- Si<sub>2</sub>N<sub>2</sub>O (Cmc2<sub>1</sub>), neutral vacancy on the silicon sublattice (VSi), relative to the pure elements, supercell of 30 atoms: LAK (remark: doubtful: it includes the strain energy of another functional's geometry) formation energy 12.81 eV
- Mg3Cd3Te5S (P31m): DFT-PBE formation energy -0.72 eV/atom